First-principles data

When the (001) surface of NbCo (Pnma) (5.0 Å film) is calculated with r2SCAN meta-GGA, the surface energy per unit area is 2.5 J m⁻².